Relaxed structures from a DFT study of Ga on Mo's site in free-standing monolayer 2H-MoTe2

They can include metastable forms and reference structures, such as a clean host or a free molecule. Learned potentials proposed many of the starting structures, and made any amorphous part.

A slab (GaMo35Te72, charge -1, net moment 2 μB), relaxed in HSE06:
108
Lattice="21.0747 0 0 -10.5374 18.2512 0 0 0 20" pbc="T T F"
Te -6.954 14.144 8.148
Te 3.517 2.031 8.234
Te 7.031 2.018 8.226
Te 10.539 2.028 8.214
Te 14.048 2.018 8.217
Te 17.584 2.019 8.24
Te 0.013 2.165 8.25
Te -1.763 5.141 8.165
Te 5.262 5.085 8.227
Te 8.778 5.069 8.218
Te 12.294 5.068 8.22
Te 15.812 5.072 8.224
Te 1.773 5.157 8.169
Te -3.515 8.126 8.212
Te 0 8.131 8.233
Te 3.515 8.14 8.204
Te 7.024 8.114 8.213
Te 10.536 8.116 8.222
Te 14.047 8.11 8.208
Te -5.255 11.139 8.215
Te 5.247 11.139 8.21
Te -1.751 11.155 8.205
Te 1.746 11.158 8.209
Te 8.768 11.158 8.217
Te 12.299 11.159 8.219
Te 6.944 14.134 8.151
Te -3.491 14.184 8.228
Te 0 14.185 8.209
Te 3.491 14.184 8.227
Te -8.654 17.17 8.236
Te -5.19 17.208 8.17
Te -1.731 17.228 8.205
Te 1.738 17.229 8.21
Te 5.194 17.206 8.165
Te 10.538 14.228 8.258
Te 8.649 17.148 8.254
Ga 0.002 0.008 9.997
Mo 10.54 -0.001 10.003
Mo 8.792 3.04 10.003
Mo 12.295 3.034 10.002
Mo 15.796 3.038 10.001
Mo 5.283 3.053 10.002
Mo -1.803 3.214 10.002
Mo 1.825 3.23 10.002
Mo -3.494 6.11 10.003
Mo -0.008 6.089 10.004
Mo 3.499 6.144 10.004
Mo 7.028 6.096 10.003
Mo 10.536 6.083 10.002
Mo 14.051 6.093 10.002
Mo -1.768 9.148 10.004
Mo 1.769 9.148 10.005
Mo 5.266 9.125 10.004
Mo 8.77 9.132 10.002
Mo 12.306 9.126 10.001
Mo 15.8 9.116 10.003
Mo -3.495 12.148 10.003
Mo -6.994 12.17 10
Mo -0.004 12.164 10.004
Mo 3.495 12.152 10.004
Mo 6.981 12.159 10.002
Mo 10.532 12.153 9.999
Mo -8.617 15.085 9.994
Mo 8.605 15.061 10
Mo -5.263 15.192 9.999
Mo -1.731 15.209 10.003
Mo 1.736 15.206 10.003
Mo 5.257 15.199 10.002
Mo -6.841 18.219 9.996
Mo -3.471 18.213 10.002
Mo 3.488 18.225 10.002
Mo 6.837 18.206 10.002
Te 10.541 14.23 11.737
Te -8.665 17.176 11.743
Te 3.516 2.027 11.765
Te 7.03 2.017 11.779
Te 10.539 2.028 11.791
Te 14.048 2.017 11.787
Te 17.583 2.019 11.763
Te 0.01 2.165 11.753
Te -1.764 5.141 11.84
Te 5.262 5.083 11.779
Te 8.779 5.069 11.788
Te 12.295 5.068 11.784
Te 15.811 5.072 11.78
Te 1.772 5.155 11.838
Te -3.517 8.126 11.794
Te -0.001 8.13 11.775
Te 3.515 8.14 11.804
Te 7.025 8.114 11.793
Te 10.536 8.117 11.781
Te 14.047 8.111 11.796
Te -5.257 11.14 11.789
Te 5.249 11.139 11.796
Te -1.752 11.156 11.803
Te 1.747 11.159 11.8
Te 8.77 11.16 11.785
Te 12.298 11.16 11.781
Te -6.959 14.148 11.848
Te -3.494 14.186 11.775
Te 0 14.186 11.798
Te 3.492 14.185 11.78
Te 8.643 17.146 11.754
Te -5.195 17.209 11.828
Te -1.732 17.228 11.801
Te 1.739 17.23 11.796
Te 5.194 17.206 11.838
Te 6.946 14.134 11.852

A slab (GaMo35Te72, charge -1), relaxed in HSE06:
108
Lattice="21.0747 0 0 -10.5374 18.2512 0 0 0 20" pbc="T T F"
Te 8.427 17.081 8.019
Te -8.497 17.168 7.979
Te 10.534 14.138 8.129
Te 6.92 14.105 8.202
Te -6.978 14.153 8.194
Te -5.166 17.245 8.217
Te 5.122 17.199 8.2
Te 7.06 2.038 8.304
Te 10.56 2.032 8.308
Te 14.083 2.032 8.328
Te 3.54 2.107 8.268
Te -1.726 5.084 8.333
Te 1.75 5.11 8.337
Te 5.269 5.099 8.323
Te 8.795 5.076 8.305
Te 12.32 5.064 8.326
Te 15.844 5.052 8.343
Te -3.502 8.104 8.338
Te 3.5 8.119 8.307
Te 7.019 8.106 8.3
Te 10.547 8.098 8.287
Te 14.07 8.093 8.302
Te -5.25 11.136 8.278
Te -1.755 11.142 8.303
Te 1.733 11.139 8.306
Te 5.229 11.117 8.271
Te 8.758 11.125 8.255
Te 12.318 11.124 8.256
Te -3.493 14.185 8.285
Te -0.013 14.18 8.291
Te 3.459 14.162 8.283
Te -1.727 17.231 8.283
Te 1.725 17.23 8.308
Te 17.67 2.022 8.435
Te -0.001 8.107 8.351
Te 0.039 1.995 8.548
Ga 10.495 17.708 9.473
Mo 8.739 15.076 9.903
Mo 12.288 15.16 9.896
Mo 3.645 0.05 9.977
Mo 6.981 12.136 10.042
Mo -7.008 12.173 10.038
Mo 10.538 12.172 9.993
Mo -5.279 15.229 10.019
Mo 5.22 15.211 10.036
Mo 6.81 18.116 10.048
Mo 10.527 0.001 10.094
Mo 12.312 3.026 10.105
Mo 15.817 3.038 10.139
Mo 1.891 3.134 10.141
Mo 5.298 3.051 10.081
Mo 8.813 3.052 10.091
Mo -3.487 6.089 10.137
Mo 3.51 6.132 10.115
Mo 7.044 6.093 10.094
Mo 10.548 6.088 10.092
Mo 14.078 6.086 10.11
Mo -5.277 9.138 10.094
Mo -1.757 9.147 10.117
Mo 1.766 9.137 10.112
Mo 5.259 9.128 10.089
Mo 8.789 9.124 10.065
Mo 12.302 9.116 10.068
Mo 3.5 12.146 10.078
Mo -3.514 12.159 10.077
Mo -0.015 12.17 10.095
Mo -1.747 15.213 10.079
Mo 1.728 15.191 10.084
Mo -3.468 18.23 10.07
Mo 3.494 18.224 10.091
Mo -1.693 3.218 10.245
Mo -0.016 6.097 10.157
Te 8.717 17.223 11.607
Te -8.888 17.407 11.554
Te 10.537 14.237 11.727
Te 8.794 11.18 11.813
Te 12.282 11.183 11.811
Te -3.547 14.213 11.833
Te 3.503 14.177 11.849
Te 7.032 14.195 11.787
Te -7.088 14.254 11.776
Te -5.268 17.239 11.827
Te 17.602 1.942 11.866
Te 3.579 2.003 11.868
Te 7.053 2.019 11.858
Te 10.546 2.026 11.888
Te 14.056 2.002 11.896
Te 1.788 5.119 11.945
Te 5.286 5.077 11.874
Te 8.796 5.076 11.882
Te 12.305 5.07 11.88
Te 15.82 5.067 11.912
Te -3.527 8.145 11.896
Te 3.526 8.138 11.905
Te 7.04 8.127 11.867
Te 10.543 8.127 11.864
Te 14.044 8.127 11.881
Te 0.007 8.15 11.909
Te -5.29 11.183 11.863
Te -1.772 11.177 11.891
Te 1.75 11.168 11.885
Te 5.269 11.155 11.869
Te -0.018 14.193 11.882
Te -1.756 17.227 11.883
Te 1.731 17.22 11.875
Te 5.176 17.169 11.912
Te 0.057 2.197 11.985
Te -1.763 5.189 12.021

A slab (GaMo35Te72, charge -1, net moment 4 μB), relaxed in HSE06:
108
Lattice="21.0747 0 0 -10.5374 18.2512 0 0 0 20" pbc="T T F"
Te 0.022 2.344 8.034
Te 8.52 17.061 8.035
Te -1.778 5.225 8.126
Te 1.79 5.22 8.139
Te 6.911 14.092 8.138
Te 5.123 17.179 8.126
Te 14.024 2.02 8.222
Te 17.573 2.022 8.205
Te 15.801 5.096 8.222
Te -3.526 8.154 8.244
Te -0.001 8.172 8.245
Te 1.741 11.162 8.245
Te 3.46 14.166 8.244
Te 1.713 17.228 8.244
Te 3.502 1.959 8.342
Te 7.022 2.007 8.285
Te 10.522 2.028 8.256
Te 5.267 5.065 8.27
Te 8.774 5.065 8.276
Te 12.286 5.074 8.258
Te 3.524 8.143 8.253
Te 7.029 8.109 8.26
Te 10.538 8.12 8.276
Te 14.042 8.125 8.255
Te 5.248 11.128 8.253
Te -5.258 11.155 8.28
Te -1.757 11.172 8.257
Te 8.785 11.158 8.27
Te 12.31 11.166 8.285
Te -6.952 14.17 8.266
Te -3.497 14.186 8.305
Te -0.017 14.187 8.257
Te 10.592 14.238 8.342
Te -5.21 17.187 8.266
Te -1.752 17.227 8.279
Te -8.727 17.206 8.457
Ga 20.793 0.163 9.547
Mo -1.767 3.27 9.915
Mo 6.822 18.147 9.915
Mo 12.289 3.031 10.031
Mo 15.787 3.053 9.976
Mo 1.781 3.297 9.964
Mo -3.499 6.114 10.009
Mo -0.001 6.121 9.994
Mo 3.495 6.122 10.036
Mo 14.057 6.093 10.031
Mo -1.765 9.152 10.038
Mo 1.763 9.153 10.039
Mo 3.492 12.149 10.039
Mo 6.983 12.164 10.035
Mo 8.572 15.061 9.964
Mo 1.73 15.204 10.038
Mo 5.236 15.191 9.993
Mo 3.493 18.225 10.009
Mo 10.539 0.008 10.051
Mo 8.784 3.031 10.06
Mo 5.288 3.052 10.064
Mo 7.016 6.096 10.054
Mo 10.537 6.084 10.051
Mo 5.275 9.122 10.05
Mo 8.766 9.128 10.054
Mo 12.305 9.129 10.06
Mo 15.8 9.12 10.051
Mo -3.491 12.148 10.072
Mo 10.539 12.145 10.064
Mo -6.988 12.161 10.082
Mo 0.001 12.167 10.053
Mo -5.23 15.187 10.113
Mo -1.729 15.201 10.072
Mo -3.488 18.222 10.082
Mo -8.587 15.088 10.154
Mo -6.823 18.144 10.155
Te 0.031 2.048 11.571
Te 8.779 17.201 11.572
Te 17.618 1.996 11.657
Te 10.55 2.033 11.84
Te 14.076 2.019 11.788
Te 3.45 2.05 11.784
Te -1.75 5.118 11.823
Te 5.25 5.084 11.833
Te 8.777 5.071 11.835
Te 12.306 5.062 11.819
Te 15.827 5.052 11.788
Te -3.51 8.109 11.823
Te -0.003 8.126 11.803
Te 3.511 8.13 11.833
Te 7.023 8.113 11.848
Te 10.534 8.114 11.835
Te 14.052 8.098 11.84
Te 5.252 11.146 11.832
Te 1.754 11.155 11.843
Te 8.76 11.163 11.833
Te 3.499 14.191 11.803
Te 10.486 14.238 11.783
Te 1.76 17.237 11.822
Te 5.23 17.208 11.823
Te 7.025 2.026 11.852
Te 1.742 5.156 11.856
Te -5.245 11.121 11.858
Te -1.738 11.144 11.853
Te 12.295 11.154 11.852
Te -3.46 14.165 11.869
Te 0.017 14.185 11.853
Te 6.943 14.165 11.855
Te -1.717 17.233 11.858
Te -6.919 14.109 11.966
Te -8.587 17.125 11.95
Te -5.14 17.189 11.966

A slab (GaMo35Te72, charge -1), relaxed in HSE06:
108
Lattice="21.0747 0 0 -10.5374 18.2512 0 0 0 20" pbc="T T F"
Te 8.55 17.078 8.047
Te 0.022 2.304 8.052
Te -1.775 5.196 8.136
Te 1.791 5.186 8.142
Te 6.94 14.105 8.138
Te 5.15 17.19 8.136
Te 10.528 2.024 8.239
Te 14.027 2.015 8.214
Te 17.548 2.036 8.166
Te 12.292 5.071 8.237
Te 15.807 5.096 8.214
Te 3.523 8.138 8.232
Te 7.032 8.109 8.241
Te 14.048 8.122 8.238
Te -3.522 8.155 8.22
Te 0 8.156 8.232
Te 5.251 11.131 8.233
Te -1.759 11.172 8.239
Te 1.743 11.161 8.227
Te 8.786 11.152 8.25
Te -0.018 14.188 8.239
Te 3.473 14.174 8.232
Te 1.713 17.224 8.221
Te 3.521 1.979 8.293
Te 7.029 2.009 8.265
Te 5.274 5.069 8.25
Te 8.782 5.064 8.253
Te 10.543 8.115 8.253
Te -5.257 11.157 8.252
Te 12.311 11.162 8.265
Te -6.972 14.178 8.251
Te -3.512 14.196 8.289
Te 10.588 14.22 8.298
Te -5.227 17.201 8.251
Te -1.754 17.226 8.253
Te -8.749 17.219 8.469
Ga 20.769 0.172 9.639
Mo -1.8 3.217 9.909
Mo 6.852 18.202 9.909
Mo 10.534 -0.001 10.032
Mo 5.284 3.05 10.043
Mo 8.787 3.033 10.039
Mo 12.289 3.035 10.015
Mo 15.798 3.047 9.966
Mo 1.811 3.244 9.96
Mo -3.497 6.133 9.996
Mo 0.014 6.102 9.982
Mo 3.502 6.119 10.018
Mo 7.026 6.092 10.033
Mo 10.542 6.081 10.031
Mo 14.054 6.092 10.014
Mo -5.269 9.128 10.031
Mo -1.768 9.149 10.02
Mo 5.275 9.121 10.029
Mo 8.775 9.123 10.033
Mo 12.305 9.126 10.038
Mo 1.764 9.15 10.02
Mo 3.495 12.149 10.02
Mo -3.501 12.151 10.05
Mo 0 12.167 10.033
Mo 6.99 12.158 10.018
Mo 10.538 12.152 10.043
Mo 8.625 15.06 9.958
Mo 1.73 15.207 10.02
Mo 5.259 15.187 9.982
Mo 3.477 18.214 9.996
Mo -6.985 12.164 10.056
Mo -8.636 15.08 10.129
Mo -5.265 15.207 10.088
Mo -1.737 15.207 10.05
Mo -6.841 18.2 10.123
Mo -3.491 18.219 10.058
Te 0.039 2.046 11.588
Te 8.784 17.194 11.587
Te 17.595 2.008 11.686
Te 7.03 2.025 11.828
Te 10.552 2.029 11.819
Te 14.072 2.015 11.77
Te 3.476 2.058 11.796
Te -1.752 5.101 11.791
Te 1.752 5.136 11.83
Te 5.26 5.086 11.813
Te 8.785 5.069 11.817
Te 12.309 5.061 11.804
Te 15.829 5.057 11.77
Te -3.509 8.117 11.812
Te -0.002 8.117 11.783
Te 3.512 8.128 11.814
Te 7.027 8.111 11.824
Te 10.54 8.11 11.816
Te 14.056 8.099 11.819
Te -5.247 11.128 11.84
Te -1.742 11.147 11.83
Te 5.254 11.146 11.813
Te 1.754 11.155 11.822
Te 8.764 11.155 11.813
Te 12.299 11.151 11.827
Te -3.48 14.177 11.838
Te 0.012 14.186 11.83
Te 3.506 14.194 11.783
Te 6.963 14.165 11.832
Te 10.495 14.216 11.795
Te -1.725 17.232 11.841
Te 1.753 17.232 11.812
Te 5.244 17.218 11.79
Te -6.944 14.123 11.931
Te -5.173 17.205 11.929
Te -8.586 17.122 11.953

A slab (GaMo35Te72, charge -2, net moment 1 μB), relaxed in r2SCAN+rVV10:
108
Lattice="21.2375 0 0 -10.6187 18.3922 0 0 0 20" pbc="T T F"
Te 0.035 2.306 8.011
Te 8.611 17.205 8.017
Te 17.677 2.055 8.125
Te -1.789 5.208 8.123
Te 1.806 5.224 8.127
Te 6.975 14.213 8.11
Te 5.203 17.335 8.135
Te 10.604 2.042 8.228
Te 14.132 2.037 8.194
Te 5.307 5.111 8.24
Te 8.843 5.109 8.235
Te 12.38 5.118 8.217
Te 15.922 5.137 8.195
Te -3.548 8.213 8.198
Te -0.003 8.216 8.212
Te 3.545 8.209 8.206
Te 7.081 8.181 8.225
Te 10.619 8.192 8.242
Te 14.152 8.195 8.223
Te 1.753 11.25 8.207
Te 5.286 11.222 8.218
Te -5.301 11.251 8.247
Te -1.774 11.259 8.221
Te 8.855 11.259 8.237
Te -7.026 14.305 8.243
Te -0.019 14.3 8.225
Te 3.493 14.288 8.21
Te -1.769 17.359 8.238
Te 1.729 17.361 8.2
Te 3.557 1.99 8.269
Te 7.077 2.023 8.254
Te 12.4 11.27 8.253
Te -3.535 14.308 8.272
Te 10.672 14.376 8.324
Te -5.282 17.337 8.266
Te -8.881 17.401 8.519
Ga 20.84 0.215 9.626
Mo -1.822 3.188 9.885
Mo 1.83 3.254 9.941
Mo 6.939 18.379 9.891
Mo 5.316 3.071 10.033
Mo 8.85 3.065 10.03
Mo 12.385 3.068 10.003
Mo 15.926 3.066 9.951
Mo 0.005 6.144 9.964
Mo 7.08 6.148 10.022
Mo 10.618 6.135 10.021
Mo 14.154 6.143 10.002
Mo -3.525 6.173 9.979
Mo 3.521 6.189 10.004
Mo -5.304 9.193 10.02
Mo -1.783 9.218 10.006
Mo 1.777 9.223 10.006
Mo 5.304 9.196 10.017
Mo 8.835 9.21 10.024
Mo 12.399 9.212 10.03
Mo -3.518 12.251 10.043
Mo 0 12.259 10.021
Mo 3.514 12.25 10.008
Mo 7.035 12.263 10.009
Mo 10.617 12.261 10.042
Mo 8.638 15.188 9.954
Mo -1.748 15.325 10.043
Mo 1.744 15.33 10.009
Mo 5.291 15.301 9.97
Mo 0.002 18.386 10.022
Mo 3.501 18.365 9.983
Mo -7.045 12.268 10.054
Mo -8.663 15.237 10.146
Mo -5.288 15.303 10.092
Mo -6.925 18.361 10.129
Mo -3.504 18.36 10.054
Te 0.053 2.03 11.571
Te 8.845 17.315 11.595
Te 17.732 2.027 11.692
Te 7.079 2.045 11.825
Te 10.631 2.048 11.809
Te 14.181 2.038 11.764
Te 3.504 2.087 11.803
Te -1.765 5.109 11.763
Te 5.292 5.131 11.8
Te 8.846 5.116 11.814
Te 12.398 5.108 11.8
Te 15.948 5.097 11.758
Te 1.761 5.172 11.81
Te -3.531 8.17 11.805
Te -0.004 8.174 11.772
Te 3.531 8.198 11.814
Te 7.074 8.183 11.819
Te 10.616 8.185 11.809
Te 14.163 8.168 11.812
Te -5.286 11.214 11.832
Te -1.753 11.229 11.826
Te 1.764 11.241 11.817
Te 5.286 11.236 11.807
Te 8.826 11.258 11.813
Te 12.389 11.253 11.83
Te -3.494 14.284 11.849
Te 0.015 14.295 11.825
Te 3.526 14.308 11.781
Te 6.993 14.271 11.843
Te 10.569 14.364 11.778
Te -1.734 17.365 11.842
Te 1.773 17.368 11.81
Te 5.299 17.364 11.762
Te -5.216 17.342 11.92
Te -6.982 14.231 11.952
Te -8.66 17.269 11.989

A slab (GaMo35Te72, charge -2, net moment 1 μB), relaxed in r2SCAN+rVV10:
108
Lattice="21.2375 0 0 -10.6187 18.3922 0 0 0 20" pbc="T T F"
Te -1.772 5.206 8.141
Te 5.225 17.327 8.141
Te 3.532 2.043 8.224
Te 7.084 2.032 8.216
Te 10.625 2.042 8.203
Te 14.172 2.03 8.211
Te 0.009 2.186 8.249
Te 5.302 5.118 8.215
Te 8.851 5.108 8.207
Te 12.4 5.104 8.213
Te 15.949 5.107 8.212
Te 1.782 5.192 8.168
Te -3.538 8.198 8.202
Te 0.005 8.203 8.216
Te 3.543 8.201 8.193
Te 7.08 8.176 8.206
Te 10.623 8.178 8.208
Te 14.165 8.173 8.202
Te -5.287 11.229 8.193
Te -1.761 11.247 8.193
Te 1.761 11.246 8.197
Te 5.289 11.226 8.194
Te 8.84 11.245 8.214
Te 12.403 11.245 8.215
Te -7.018 14.259 8.155
Te -3.521 14.297 8.217
Te 0 14.296 8.194
Te 3.518 14.289 8.215
Te 7.013 14.254 8.165
Te 10.618 14.318 8.226
Te -8.743 17.311 8.233
Te -5.239 17.345 8.158
Te 8.728 17.293 8.242
Te -1.748 17.36 8.192
Te 1.752 17.36 8.202
Te 17.751 2.016 8.266
Ga 0.002 0.002 9.98
Mo 5.316 3.069 9.997
Mo 8.862 3.062 9.997
Mo 12.395 3.052 9.998
Mo 15.93 3.066 10
Mo 1.836 3.239 10
Mo -1.779 3.293 10.003
Mo 7.082 6.137 9.998
Mo 10.623 6.13 9.997
Mo 14.175 6.136 9.998
Mo -3.516 6.168 9.999
Mo -0.008 6.157 10
Mo 3.529 6.189 9.999
Mo -5.307 9.202 9.997
Mo -1.772 9.225 9.998
Mo 1.783 9.221 9.999
Mo 5.304 9.2 9.999
Mo 8.846 9.195 9.998
Mo 12.401 9.191 9.997
Mo -3.522 12.241 9.997
Mo 3.525 12.241 9.999
Mo 7.027 12.245 9.999
Mo -7.024 12.253 9.996
Mo -0.002 12.264 9.998
Mo 10.621 12.256 9.996
Mo -8.727 15.197 9.99
Mo 8.728 15.187 9.998
Mo -5.3 15.323 9.994
Mo -1.742 15.326 9.997
Mo 1.746 15.317 9.998
Mo 5.284 15.323 9.999
Mo 6.879 18.29 10
Mo -6.906 18.361 9.991
Mo -3.501 18.352 9.996
Mo -0.002 18.389 9.997
Mo 3.52 18.357 9.998
Te 17.75 2.015 11.736
Te -8.763 17.324 11.724
Te 3.533 2.038 11.768
Te 7.084 2.031 11.778
Te 10.624 2.042 11.792
Te 14.17 2.03 11.786
Te 0.006 2.189 11.757
Te 5.302 5.116 11.781
Te 8.851 5.107 11.788
Te 12.4 5.105 11.783
Te 15.948 5.109 11.786
Te 1.783 5.192 11.831
Te -3.539 8.199 11.794
Te 0.005 8.204 11.782
Te 3.543 8.201 11.804
Te 7.081 8.176 11.79
Te 10.623 8.178 11.787
Te 14.164 8.174 11.793
Te -5.288 11.231 11.8
Te -1.762 11.248 11.803
Te 1.761 11.247 11.8
Te 5.29 11.226 11.803
Te 8.841 11.246 11.781
Te 12.403 11.246 11.778
Te -7.021 14.264 11.832
Te -3.524 14.298 11.774
Te -0.001 14.297 11.802
Te 3.517 14.289 11.783
Te 7.015 14.255 11.832
Te 10.622 14.32 11.765
Te -5.244 17.345 11.83
Te 8.73 17.298 11.752
Te -1.749 17.36 11.801
Te 1.751 17.361 11.794
Te -1.773 5.209 11.859
Te 5.223 17.327 11.857

A slab (GaMo35Te72, charge -2, net moment 1 μB), relaxed in r2SCAN+rVV10:
108
Lattice="21.2375 0 0 -10.6187 18.3922 0 0 0 20" pbc="T T F"
Te 0.059 2.326 8.004
Te 8.634 17.181 8.001
Te 17.693 2.05 8.132
Te -1.779 5.198 8.139
Te 1.814 5.226 8.14
Te 7.002 14.211 8.139
Te 5.23 17.338 8.139
Te 10.609 2.037 8.231
Te 14.142 2.036 8.193
Te 5.312 5.098 8.248
Te 8.847 5.101 8.244
Te 12.386 5.113 8.22
Te 15.929 5.132 8.192
Te -3.54 8.209 8.206
Te 0.004 8.214 8.217
Te 3.553 8.201 8.221
Te 7.086 8.173 8.236
Te 10.627 8.184 8.244
Te 14.162 8.191 8.23
Te 1.763 11.246 8.218
Te 5.295 11.218 8.221
Te 8.862 11.247 8.248
Te -5.295 11.252 8.249
Te -1.767 11.257 8.23
Te -0.011 14.298 8.231
Te 3.509 14.286 8.217
Te -1.771 17.355 8.25
Te 1.742 17.357 8.206
Te 3.552 1.97 8.3
Te 7.076 2.016 8.266
Te 12.413 11.26 8.265
Te -7.046 14.322 8.283
Te -3.537 14.307 8.282
Te 10.691 14.336 8.301
Te -5.305 17.337 8.284
Te -8.99 17.454 8.607
Ga 20.647 0.342 9.676
Mo -1.798 3.17 9.896
Mo 6.976 18.368 9.895
Mo 8.857 3.056 10.037
Mo 12.392 3.062 10.005
Mo 15.936 3.065 9.951
Mo 1.835 3.261 9.959
Mo 0.012 6.147 9.976
Mo 7.081 6.137 10.032
Mo 10.626 6.129 10.026
Mo 14.165 6.134 10.004
Mo -3.527 6.163 9.983
Mo 3.534 6.176 10.018
Mo -5.295 9.195 10.026
Mo -1.772 9.213 10.013
Mo 1.78 9.217 10.016
Mo 5.312 9.197 10.027
Mo 8.846 9.196 10.032
Mo 12.403 9.198 10.037
Mo 3.529 12.246 10.016
Mo 7.04 12.248 10.018
Mo 0.009 12.259 10.028
Mo 8.712 15.176 9.957
Mo 1.756 15.325 10.013
Mo 5.304 15.312 9.976
Mo 0.011 18.384 10.026
Mo 3.52 18.368 9.983
Mo 5.323 3.068 10.051
Mo -3.516 12.246 10.051
Mo -7.031 12.257 10.066
Mo 10.626 12.253 10.051
Mo -5.28 15.312 10.106
Mo -1.742 15.318 10.051
Mo -3.508 18.356 10.067
Mo -8.726 15.249 10.167
Mo -6.948 18.332 10.166
Te 0.06 2.072 11.641
Te 8.856 17.306 11.641
Te 17.741 2.021 11.694
Te 7.088 2.04 11.837
Te 10.641 2.042 11.815
Te 14.191 2.036 11.765
Te 3.507 2.081 11.819
Te -1.763 5.103 11.764
Te 5.3 5.125 11.82
Te 8.854 5.109 11.82
Te 12.407 5.101 11.803
Te 15.953 5.09 11.766
Te 1.767 5.176 11.829
Te -3.525 8.164 11.808
Te 0 8.174 11.786
Te 3.54 8.194 11.822
Te 7.081 8.176 11.826
Te 10.624 8.174 11.819
Te 14.173 8.161 11.815
Te -5.276 11.209 11.846
Te -1.745 11.227 11.832
Te 1.774 11.24 11.823
Te 5.295 11.234 11.821
Te 8.833 11.243 11.82
Te 12.398 11.238 11.837
Te 0.026 14.294 11.832
Te 3.543 14.309 11.786
Te 7.022 14.277 11.829
Te 10.573 14.32 11.817
Te -1.724 17.361 11.846
Te 1.789 17.367 11.809
Te 5.321 17.371 11.764
Te -6.993 14.234 11.943
Te -3.489 14.278 11.858
Te -5.203 17.335 11.943
Te -8.688 17.281 11.999

A slab (GaMo35Te72, charge -2, net moment 3 μB), relaxed in r2SCAN+rVV10:
108
Lattice="21.2375 0 0 -10.6187 18.3922 0 0 0 20" pbc="T T F"
Te -1.768 5.207 8.126
Te 6.981 14.244 8.146
Te -6.99 14.252 8.122
Te 5.21 17.315 8.147
Te 3.541 2.045 8.219
Te 7.089 2.035 8.22
Te 10.627 2.044 8.207
Te 14.174 2.029 8.215
Te 5.307 5.121 8.221
Te 8.856 5.112 8.209
Te 12.404 5.107 8.217
Te 15.951 5.106 8.216
Te 1.785 5.181 8.177
Te -3.538 8.192 8.207
Te 0.008 8.198 8.221
Te 3.543 8.198 8.193
Te 7.085 8.179 8.208
Te 10.625 8.187 8.217
Te 14.164 8.176 8.204
Te -5.291 11.23 8.206
Te -1.763 11.242 8.196
Te 1.758 11.242 8.199
Te 5.289 11.223 8.207
Te 8.844 11.258 8.214
Te 12.399 11.258 8.214
Te -3.513 14.298 8.22
Te -0.003 14.292 8.198
Te 3.502 14.282 8.214
Te -8.726 17.307 8.234
Te -5.238 17.347 8.174
Te 8.71 17.286 8.247
Te -1.746 17.36 8.192
Te 1.747 17.36 8.207
Te 17.755 2.005 8.278
Te 0.011 2.169 8.251
Te 10.613 14.37 8.274
Ga 0.022 0.009 9.986
Mo 5.316 3.068 9.999
Mo 8.865 3.069 10.001
Mo 12.399 3.053 10.002
Mo 15.927 3.069 10.004
Mo 1.844 3.215 10
Mo -1.784 3.321 10.003
Mo -0.007 6.147 10.001
Mo 7.091 6.141 10.001
Mo 10.626 6.134 10.001
Mo 14.177 6.141 10.002
Mo -3.509 6.16 10.002
Mo 3.528 6.191 10.001
Mo -5.308 9.196 10.001
Mo -1.772 9.221 10.001
Mo 1.788 9.22 10.002
Mo 5.305 9.19 10.002
Mo 8.844 9.21 10.002
Mo 12.408 9.205 10.002
Mo -3.518 12.245 10.001
Mo 3.514 12.241 10.003
Mo -7.037 12.271 10.001
Mo -0.005 12.257 10.002
Mo 7.036 12.254 10.004
Mo 10.622 12.256 10.002
Mo -8.634 15.184 9.994
Mo 8.636 15.196 10.008
Mo -5.298 15.311 9.998
Mo -1.739 15.329 10.001
Mo 1.74 15.314 10.003
Mo 5.265 15.3 10.005
Mo 6.862 18.272 10.009
Mo -6.912 18.381 9.994
Mo -3.492 18.351 10
Mo -0.006 18.39 10.001
Mo 3.513 18.357 10.004
Te 17.755 2.008 11.732
Te 10.619 14.371 11.728
Te -8.746 17.319 11.732
Te 3.54 2.041 11.777
Te 7.088 2.034 11.779
Te 10.626 2.044 11.795
Te 14.172 2.03 11.792
Te 0.008 2.167 11.751
Te 5.306 5.119 11.78
Te 8.855 5.111 11.793
Te 12.403 5.107 11.786
Te 15.951 5.108 11.79
Te 1.785 5.179 11.824
Te -3.538 8.193 11.796
Te 0.008 8.198 11.782
Te 3.543 8.197 11.81
Te 7.084 8.178 11.796
Te 10.625 8.186 11.787
Te 14.164 8.177 11.799
Te -5.292 11.231 11.796
Te -1.764 11.242 11.807
Te 1.757 11.241 11.806
Te 5.289 11.221 11.799
Te 8.846 11.258 11.791
Te 12.4 11.258 11.788
Te -3.516 14.299 11.78
Te -0.005 14.292 11.806
Te 3.5 14.281 11.793
Te -5.243 17.348 11.82
Te 8.707 17.287 11.77
Te -1.748 17.36 11.809
Te 1.745 17.36 11.798
Te -1.768 5.209 11.878
Te 6.98 14.241 11.866
Te -6.993 14.258 11.873
Te 5.206 17.315 11.865
